DFT results

| Formula | Space group | Theory | B$_0$ [GPa] |
|---|---|---|---|
| Mg$_2$SnSiO$_6$ | R3 | rigid-ion Morse (force field) | 163 |
| Co9Cu5 | P3m1 | EAM (force field) | 154 |
| Sn$_2$GeSiO$_8$ | P2/m | revPBE+D3(BJ) | 171 |
| Hf$_2$MoNbN$_4$ | P-6m2 | PET-MAD-S 1.6 (machine-learned potential) | 244 |